Simulation summary

Crystal & Space group & System & Method & Remark & Result \\
\hline
TlNO2 & P3121 & +2.4% biaxial strain in the (0001) plane, other dimensions held & HSE06 & - & mean electron mass 1.18 m_e \\
Rb2CaHgF6 & Fm-3m & - & r2SCAN & - & bulk modulus 58 GPa \\
PbMg4S3Se2 & Imm2 & on the lattice of PbCd4S3Se2 & PBEsol & - & hole mass (harmonic mean over directions) 2.541 m_e \\
Sr2ZrHfO6 & Fm-3m & - & HSE06 & doubtful & hole mass (harmonic mean over directions) 1.228 m_e \\
Si4C3Ge & Pm & - & PBEsol & - & lattice constant a 5.408 Å; lattice constant b 3.191 Å; lattice constant c 5.785 Å; density 3.676 g/cm³; mean distance to the nearest neighbour 1.951 Å; β of the conventional cell 90.32 ° \\
Sc5InN6 & P4/mmm & -3% biaxial strain in the (001) plane & PBEsol & - & energy relative to the unstrained cell 32.19 meV/atom; mean in-plane stress, positive in tension -16.13 GPa \\
monoclinic BaSn2O5 & No. 12 & - & SOGGA & doubtful: it includes the strain energy of another functional's geometry & energy of formation -2.02 eV/atom \\
ZrTiSe3Te & Cm & at 3 GPa & r2SCAN+rVV10 & - & volume 23.5 Å³/atom \\
PuB12 & Fm-3m & +3% uniaxial strain along [001] & HSE12s & - & calculated band gap 0.00 eV \\
orthorhombic AgAlS2 (silver aluminum sulfide) & No. 33 & - & PBEsol & doubtful & hole mass (harmonic mean over directions) 0.764 m_e \\
trigonal Ca2Ni3 & No. 164 & - & HSE06 & - & lowest optical phonon at the zone centre (negative if imaginary) 80.55 cm⁻¹ \\
monoclinic Ti2Ag2ZnF14 & No. 12 & - & HSE06 & - & calculated band gap 0.85 eV \\
Au8Cd3 & C2/m & - & r2SCAN & - & energy of formation -0.16 eV/atom \\
rhombohedral BiTiF6 & No. 148 & uniaxial [0001] strain of -0.75% & r2SCAN & - & density of states within about 0.2 eV of the Fermi level 0.653 states/eV per atom; spin polarisation near the Fermi level 100 %; largest spin moment on one atom 0.898 μB; energy relative to the unstrained cell -0.025 meV/atom; uniaxial stress, positive in tension -0.216 GPa \\
hexagonal Rh3Co & No. 194 & - & PBEsol & doubtful & density of states within about 0.2 eV of the Fermi level 1.279 states/eV per atom \\
tetragonal K3SiCl7 & No. 127 & - & r2SCAN & - & volume 26.9 Å³/atom \\